First-principles data

With r2SCAN, we obtain for a neutral F vacancy in KCa2Fe4As4F2 (I4/mmm) (F-rich) (remark: Another defect let the crystal relax to a form that is 2 meV per atom lower, so the crystal may be unstable, though in a metal so small a gain may come from the sampling of k-points) a defect formation energy (no ionic relaxation) of 6.54 eV and a change in net magnetic moment of 0.0 μB.

With r²SCAN+rVV10, we obtain for K₆HgSe₄ (112̄0) (P6₃mc) (K-terminated, with KSe beneath, from the bulk band edges) an E_vac − E_VBM of 3.11 eV.

Calculations on the Co_Zr defect in ordered PbZr₀.₅Ti₀.₅O₃ (P4mm) (at the allowed chemical potentials that minimize its formation energy) with r²SCAN with HSE06 band edges (remark: further charges may be stable) yield a formation energy for E_F in the middle of the band gap of 0.37 eV.

Calculations on the (110) surface of Ag2CuAsS4 (I-4) (ending in S over AgAs, from the bulk band edges) with HSE06 yield a CBM depth below vacuum of 5.14 eV.